Computed values

Task: estimate the PBEsol + Landauer transport result for the Ru impurity in the coherent twin boundary (Σ3 [1-10](111) symmetric tilt) of FCC Cu (substitutional at Cu site, 1.51 solute atoms/nm²) (remark: the same calculation in r2SCAN missed its lab check on pure metals' clean boundaries; the solute hardly binds there; the solute's site lies off the boundary plane; may not be converged).
Answer: solute-induced increase in specific grain boundary resistance 0.196 fΩ m², RA 0.223 fΩ m², mean electron reflection probability 19.9 % and specific Landauer conductance (per unit area) 0.8924 ×10¹⁵ S/m²

Q: What does LAK + Landauer transport give for Al at the symmetric (11-24)[1-100] tilt GB in Ru (hcp) (substitutional at Ru site, 3.1 solute atoms/nm²) (remark: the same calculation in r2SCAN missed its lab check on pure metals' clean boundaries; may not be converged)?
A: The solute-induced increase in specific grain boundary resistance is 0.196 fΩ m², the RA is 0.944 fΩ m², the mean electron reflection probability is 62.5 % and the specific Landauer conductance (per unit area) is 0.6621 ×10¹⁵ S/m².

Q: What does LAK + Landauer transport give for copper at the symmetric [1-10] tilt boundary Σ3 (112) of fcc iridium (substitutional at Ir site, 2.76 solute atoms/nm²) (remark: the same calculation in r2SCAN missed its lab check on pure metals' clean boundaries; may not be converged)?
A: The solute-induced increase in specific grain boundary resistance is 0.172 fΩ m², the RA is 0.775 fΩ m², the mean electron reflection probability is 60.4 % and the specific Landauer conductance (per unit area) is 0.7802 ×10¹⁵ S/m².

Q: What does LAK + Landauer transport give for Si at the Σ11 (113)[1-10] STGB of Rh (fcc) (substitutional at Rh site, 1.19 solute atoms/nm²) (remark: the same calculation in r2SCAN missed its lab check on pure metals' clean boundaries; may not be converged)?
A: The solute-induced increase in specific grain boundary resistance is 0.056 fΩ m², the RA is 0.242 fΩ m², the mean electron reflection probability is 36.5 % and the specific Landauer conductance (per unit area) is 1.510 ×10¹⁵ S/m².

Task: estimate the LAK + Landauer transport result for P at the Σ7 (321) symmetric tilt boundary with a [-111] tilt axis in bcc molybdenum (substitutional at Mo site, 1.08 solute atoms/nm²) (remark: the same calculation in r2SCAN missed its lab check on pure metals' clean boundaries; may not be converged).
Answer: solute-induced increase in specific grain boundary resistance 0.075 fΩ m², RA 0.877 fΩ m², mean electron reflection probability 50.1 % and specific Landauer conductance (per unit area) 0.5715 ×10¹⁵ S/m²

Q: What does LAK + Landauer transport give for Ni substituting for Ru at the Σ3 (111)[1-10] symmetric tilt grain boundary in CsCl-type RuAl (6.49 solute atoms per nm²) (remark: the same calculation in r2SCAN missed its lab check on pure metals' clean boundaries; the solute hardly binds there; the solute's site lies off the boundary plane; may not be converged)?
A: The solute-induced increase in specific grain boundary resistance is -0.59 fΩ m², the RA is 0.935 fΩ m², the mean electron reflection probability is 56.5 % and the specific Landauer conductance (per unit area) is 0.6045 ×10¹⁵ S/m².

Task: estimate the LAK + Landauer transport result for Al occupying Ni sites at a symmetric tilt boundary in CsCl-type NiAl (Σ = 5, boundary plane (210), tilt axis [001]) (solute coverage of 5.45 nm⁻²) (remark: the same calculation in r2SCAN missed its lab check on pure metals' clean boundaries; the solute changed the boundary's structure; may not be converged).
Answer: solute-induced increase in specific grain boundary resistance 0.269 fΩ m², RA 1.12 fΩ m², mean electron reflection probability 53.2 % and specific Landauer conductance (per unit area) 0.4747 ×10¹⁵ S/m²

Task: estimate the LAK + Landauer transport result for S substituting for Ni at the (111) twin boundary in MnP-type NiSi (0.88 solute atoms per nm²) (remark: the same calculation in r2SCAN missed its lab check on pure metals' clean boundaries; may not be converged).
Answer: solute-induced increase in specific grain boundary resistance -0.040 fΩ m², RA 1.58 fΩ m², mean electron reflection probability 49.0 % and specific Landauer conductance (per unit area) 0.3095 ×10¹⁵ S/m²

Q: What does PBEsol + Landauer transport give for O_i at the asymmetric 31° (-5 -3 4)/(-3 2 1) GB in θ-CuAl2 (rank 46 among 88 sites, lowest MLIP energy first, solute density 0.91 nm⁻²) (remark: the same calculation in r2SCAN missed its lab check on pure metals' clean boundaries)?
A: The solute-induced increase in specific grain boundary resistance is 0.083 fΩ m², the RA is 1.01 fΩ m², the average probability that an electron coming from the (-5 -3 4) grain is reflected is 50.6 %, the average probability that an electron coming from the (-3 2 1) grain is reflected is 49.0 % and the specific Landauer conductance (per unit area) is 0.4913 ×10¹⁵ S/m².

Task: estimate the PBEsol + Landauer transport result for interstitial H at the Σ3 (112)[1-10] symmetric tilt grain boundary in L12 Al3Sc (solute coverage of 1.22 nm⁻²) (remark: the same calculation in r2SCAN missed its lab check on pure metals' clean boundaries; may not be converged).
Answer: solute-induced increase in specific grain boundary resistance 0 fΩ m², RA 1.74 fΩ m², mean electron reflection probability 49.5 % and specific Landauer conductance (per unit area) 0.2851 ×10¹⁵ S/m²

Q: What does PBEsol + Landauer transport give for Si substituting for Ti at the asymmetric 82° grain boundary (-1 3 -2)/(-1 0 1) in C54 TiSi2 (lowest arrangement found, 2.48 antisite atoms per nm², with a the shortest axis and c the longest) (remark: the same calculation in r2SCAN missed its lab check on pure metals' clean boundaries; includes any change in the boundary's own structure)?
A: The solute-induced increase in specific grain boundary resistance is 0.24 fΩ m².